perovskite CaTiO3, stress-free, space group Pnma, pseudocubic axes a ≤ b ≤ c, single domain at 0 K and fixed strain | PBEsol (remark: the same calculation in r2SCAN+rVV10 missed its lab check; a very soft mode makes the permittivity uncertain along one axis; functionals disagree over twofold along one direction; the soft mode is very sensitive to the pseudopotentials; its symmetry isn't settled; r2SCAN+rVV10 overestimates undoped CaTiO3's permittivity) | lower bound on the mean static permittivity: 1200 | static permittivity along a: 495 | lower bound on the static permittivity along b: 1600 | lower bound on the static permittivity along c: 1600
rutile TiO2 with 1 O replaced by N and 1 interstitial hydrogen in a supercell of 8 formula units, Cm symmetry, lowest in energy of the configurations tested, zero-stress cell, axes as in ideal rutile (a ≤ b), single domain at constant strain and 0 K | PBEsol (remark: the same calculation in r2SCAN+rVV10 missed its lab check; a very soft mode makes the permittivity uncertain along one axis; the cell is polar, so this may be a frozen ferroelectric's response; its symmetry isn't settled; undoped rutile TiO2 comes out much too soft) | lower bound on the mean static permittivity: 200 | static permittivity along a: 116 | static permittivity along b: 150 | lower bound on the static permittivity along c: 350
rutile TiO2 with 1 Ti replaced by Sr and 1 oxygen vacancy in a supercell of 8 formula units, Cm symmetry, lowest in energy of the configurations tested, zero-stress cell, axes as in ideal rutile (a ≤ b), single domain at constant strain and 0 K | LDA (remark: the same calculation in r2SCAN+rVV10 missed its lab check; a very soft mode makes the permittivity uncertain along one axis; the cell is polar, so this may be a frozen ferroelectric's response; its symmetry isn't settled; undoped rutile TiO2 comes out much too soft) | lower bound on the mean static permittivity: 26 | lower bound on the static permittivity along a: 26 | lower bound on the static permittivity along b: 26 | static permittivity along c: 26.6
rutile-phase TiO2 with 1 substitutional Zr on the Ti sublattice per 8-formula-unit supercell, coherent (110) epilayer on IrO2, Cm symmetry, axes referred to the ideal rutile cell, a ≤ b, monodomain, constant-strain response at 0 K | PBEsol (remark: the same calculation in r2SCAN+rVV10 missed its lab check; a very soft mode makes the permittivity uncertain normal to the film; for one orientation of the dopants; the cell is polar, so this may be a frozen ferroelectric's response; its symmetry isn't settled; undoped rutile TiO2 comes out much too soft) | lower bound on the mean static permittivity: 180 | static permittivity normal to the film: 209 | lower bound on the static permittivity along a: 220 | lower bound on the static permittivity along b: 220 | static permittivity along c: 106